DFT results

formula; system; theory; remark; fragmentation energy at 0 K [eV]
gas-phase dissociation GeMe3I⁻ (in loosely held pieces) → GeMe3⁻ + I; -; ωB97M-V//ωB97X-D3(BJ); not checked against measurements; 2.08
gas-phase dissociation GeEt2⁺ → GeEt + C2H5⁺; -; ωB97M-V//ωB97X-D3(BJ); not checked against measurements; 2.96
the gas-phase dissociation Hthd⁺ → (CH3)3CC(O)CHC(OH)C(CH2)(CH3)2 + H⁺; parent molecule: 2,2,6,6-tetramethyl-3,5-heptanedione (enol); ωB97M-V//ωB97X-D3(BJ); not checked against measurements; 9.48
dissociation of rearranged IrOCl4⁺ into IrOCl3⁺ and Cl in the gas phase; -; ωB97M-V//ωB97X-D3(BJ); not checked against measurements; 1.38
gas-phase dissociation Rh(EtCp)(cod)⁻ → Rh(EtCp)⁻ + cod; cod: 1,5-cyclooctadiene; ωB97M-V//ωB97X-D3(BJ); "not checked against measurements; the ion is at best metastable"; 2.67
dissociation of GaH2⁻ into GaH and H⁻ in the gas phase; -; ωB97M-V//ωB97X-D3(BJ); not checked against measurements; 2.04
the gas-phase dissociation GaHFCl⁻ → GaHCl + F⁻; -; ωB97M-V//ωB97X-D3(BJ); not checked against measurements; 3.21
dissociation of H2NO⁻ into HNO and H⁻ in the gas phase; -; ωB97M-V//ωB97X-D3(BJ); not checked against measurements; 2.10
dissociation of PtBr(CO)⁻ into Pt(CO) and Br⁻ in the gas phase; -; ωB97M-V//ωB97X-D3(BJ); "not checked against measurements; includes a large, rough spin-orbit shift; unsure, as CCSD(T) disagrees"; 2.86
gas-phase dissociation BMe2(NH3)⁺ → BMe2 + NH3⁺; -; ωB97M-V//ωB97X-D3(BJ); not checked against measurements; 6.46
dissociation of VH3⁻ into VH2 and H⁻ in the gas phase; -; ωB97M-V//ωB97X-D3(BJ); not checked against measurements; 2.97
O⁺ elimination from BOBr⁺ in vacuum to yield BBr; -; ωB97M-V//ωB97X-D3(BJ); "not checked against measurements; unsure, as CCSD(T) disagrees"; 10.07
gas-phase dissociation YCl2(NHMe)⁺ → YCl(NHMe)⁺ + Cl; -; ωB97M-V//ωB97X-D3(BJ); not checked against measurements; 2.98
gas-phase cleavage of Ga(GeH3)Cl2⁺ into GaCl2 and GeH3 with charge retention on GeH3; -; ωB97M-V//ωB97X-D3(BJ); not checked against measurements; 1.09
gas-phase dissociation ZrCp(OH)3⁺ → Zr(OH)3 + Cp⁺; -; ωB97M-V//ωB97X-D3(BJ); not checked against measurements; 4.06
the gas-phase dissociation PhPO3H2⁻ → C6H6O3P (SMILES [O]P(=O)(O)c1ccccc1) + H⁻; parent molecule: phenylphosphonic acid; ωB97M-V//ωB97X-D3(BJ); "not checked against measurements; the ion is at best metastable"; 4.02
gas-phase dissociation SnMe(OH)2⁻ → Sn(OH)2 + CH3⁻; -; ωB97M-V//ωB97X-D3(BJ); not checked against measurements; 3.02
gas-phase dissociation RuCp(dmpd)⁻ (rearranged) → RuCp⁻ + dmpd; dmpd: 2,4-dimethylpentadienyl; ωB97M-V//ωB97X-D3(BJ); "not checked against measurements; the double hybrid and the other functionals disagree; a ground state's spin is unsure; the ion is at best metastable"; 4.09
gas-phase dissociation Si(O)Me⁺ → SiMe⁺ + O; -; ωB97M-V//ωB97X-D3(BJ); not checked against measurements; 4.78
O⁺ elimination from TiOCl⁺ in vacuum to yield TiCl; -; ωB97M-V//ωB97X-D3(BJ); not checked against measurements; 12.49
dissociation of TaO(NH2)3⁻ into Ta(NH2)3 and O⁻ in the gas phase; -; ωB97M-V//ωB97X-D3(BJ); "not checked against measurements; the ion is at best metastable; a dipole-bound anion wouldn't show in this basis"; 6.50
the gas-phase dissociation HfCpH3⁺ (rearranged) → HfH3⁺ + Cp; -; ωB97M-V//ωB97X-D3(BJ); not checked against measurements; 4.32
gas-phase dissociation SnCl2(py)⁺ → SnCl2⁺ + pyridine; py: pyridine; ωB97M-V//ωB97X-D3(BJ); not checked against measurements; 2.75
the gas-phase dissociation IrCp(C2H4)⁻ → IrCp⁻ + C2H4; -; ωB97M-V//ωB97X-D3(BJ); not checked against measurements; 2.68